tausonite (SrTiO3), Ni_{i}, Δμ_i = 0 for all elements, relative to the elemental phases by HSE06 hybrid DFT (remark: a lower state may be missing; a hybrid suits this metal reservoir poorly; not checked against measurements) => formation energy for E_F in the middle of the band gap 0.59 eV, defect charge state q (E_F at midgap) 2 e, defect formation energy of the +4 charge state for E_F at the valence band edge -3.65 eV, defect formation energy of the +3 charge state for E_F at the valence band edge -3.31 eV, defect formation energy of the +2 charge state for E_F at the valence band edge -2.74 eV, defect formation energy of the +1 charge state for E_F at the valence band edge -0.07 eV
2H-MoTe2 [P63/mmc], Sb on Mo's site, with the pure elements as reservoirs by rev-vdW-DF2 with HSE06 band edges (remark: not checked against measurements) => formation energy for E_F in the middle of the band gap 3.06 eV, defect charge state q (E_F at midgap) -1 e
anatase TiO2 [I41/amd], Fe on Ti's site, with the pure elements as reservoirs by HSE06 hybrid DFT (remark: a hybrid suits this metal reservoir poorly; not checked against measurements) => formation energy for E_F in the middle of the band gap 5.81 eV, defect charge state q (E_F at midgap) -1 e, defect formation energy of the +2 charge state for E_F at the valence band edge 4.83 eV, defect formation energy of the +1 charge state for E_F at the valence band edge 5.63 eV, defect formation energy of the 0 charge state for E_F at the valence band edge 6.57 eV, defect formation energy of the -1 charge state for E_F at the valence band edge 7.65 eV
diamond cubic Si [#227], Na_{i}, Δμ_i = 0 for all elements, relative to the elemental phases by rev-vdW-DF2 with HSE06 band edges (remark: a lower state may be missing; not checked against measurements) => formation energy for E_F in the middle of the band gap 1.68 eV, defect charge state q (E_F at midgap) 1 e
beta-Ga2O3, Sn_{Ga}, 4i Wyckoff site, 6 O neighbours, mean distance 2.00 Å, chemical potentials set to the elemental phases by r2SCAN with HSE06 band edges (remark: not checked against measurements) => formation energy for E_F in the middle of the band gap 0.17 eV, defect charge state q (E_F at midgap) 1 e
Ge4Se3S [#2], As_{Se}, ordered alloy, Wyckoff site 2i with 3 Ge neighbors at an average distance of 2.57 Å, chemical potentials of the pure elements by HSE06 hybrid DFT (remark: not checked against measurements) => formation energy for E_F in the middle of the band gap 0.88 eV, defect charge state q (E_F at midgap) -1 e, defect formation energy of the 0 charge state for E_F at the valence band edge 1.45 eV, defect formation energy of the -1 charge state for E_F at the valence band edge 1.61 eV
GeSi3 [#115], Cr_{i}, ordered alloy, elemental reference states for all atomic chemical potentials by rev-vdW-DF2 with HSE06 band edges (remark: a lower state may be missing; not checked against measurements) => formation energy for E_F in the middle of the band gap 2.05 eV, defect charge state q (E_F at midgap) 1 e
ZnInGaO4 (zinc indium gallium oxide) [#160], K_{i}, Δμ_i = 0 for all elements, relative to the elemental phases by r2SCAN with HSE06 band edges (remark: a lower state may be missing; not checked against measurements) => formation energy for E_F in the middle of the band gap 1.79 eV, defect charge state q (E_F at midgap) 1 e